Calculated properties

SiC (F-43m), Se_Si at the (110) APB, with an in-plane translation away from the ideal structure, q = 0 by r2SCAN (remark: the charge may not stay on the guest) => magnetic moment of the selenium atom at a site remote from the fault plane 0.15 μ_B